Calculated properties

r2SCAN+rVV10 gives a BeS(110)/Al2TiO5(010) junction an interfacial work of separation of 0.829 J/m^2, a shortest distance across the interface of 1.57 angstrom and an interfacial dipole shift of 0.835 eV.
r2SCAN predicts that Ga4NTi8 (Pmmm) has a density of 5.64 g/cc, a decomposition energy ΔEd (compound minus competing phases) of 103 meV/atom, an E_coh per atom of 4.79 eV atom⁻¹ and a density of states at the Fermi level of 0.59 per eV per atom.
r2SCAN+rVV10 gives an AuSn4(001)/CeO2(111) junction a shortest distance across the interface of 2.09 angstrom and an interfacial dipole shift of -0.0973 eV.
HSE06 + SOC gives In0.4375Ga0.5625As0.9375Sb0.0625/Al0.5625Ga0.4375As0.4375Sb0.5625 on InP(001) an Ec(second layer) - Ec(first layer) of 1.04 eV, an Ev(first layer) - Ev(second layer) of -0.126 eV, a calculated bandgap of the first layer of 0.539 eV and a calculated bandgap of the second layer of 1.45 eV.
r2SCAN gives D019 YAl3 (P63/mmc) a bulk modulus K of 74 GPa.
r2SCAN+rVV10 with HSE06 band edges gives a LiBr(100)/Ag2ZnSnS4(001) heterostructure an Ev(film) - Ev(substrate) of -1.43 eV and an Ec(film) - Ec(substrate) of 3.38 eV.
r2SCAN+rVV10 with HSE06 band edges predicts that CuAl(001)/K2Te(110), coincidence cell 2 (remark: this method failed a lab check: a barrier's change between two metals on one substrate) has an n-type barrier height of 1.02 eV and a p-type barrier height of 1.76 eV.
r2SCAN+rVV10 with HSE06 band edges predicts that monolayer GeSe on Au(111) (remark: this method failed a lab check: a barrier's change between two contacts, against spectra) has an n-type barrier height of 1.17 eV and a p-type barrier height of 0.700 eV.
r2SCAN predicts that V2NiBe2Si (Cmcm) has a maximum local moment m_max of 0.89 Bohr magnetons, a magnetisation μ0M of 0.00 T, an unsigned degree of spin polarisation at EF of 0.00 % and a lowest energy among non-FM spin configurations, referenced to FM of -12 meV per magnetic atom.
r2SCAN+rVV10 with HSE06 band edges predicts that R-3m AgScO2(0001) on P63/mmc MoSe2(0001) has an Ev(film) - Ev(substrate) of 0.382 eV and an Ec(film) - Ec(substrate) of 2.50 eV.
r2SCAN+rVV10 with HSE06 band edges gives a SrO(100)/CaMg2N2(0001) heterostructure an Ev(film) - Ev(substrate) of -2.25 eV and an Ec(film) - Ec(substrate) of -0.786 eV.
a dielectric-dependent hybrid + SOC gives the interface of β-Al0.25In0.25Ga1.5O3 with β-Al1.25In0.25Ga0.5O3, strained to β-Al0.25In0.25Ga1.5O3 (−201) an Ec(second layer) - Ec(first layer) of 0.631 eV, a calculated bandgap of the first layer of 4.95 eV and a calculated bandgap of the second layer of 5.84 eV.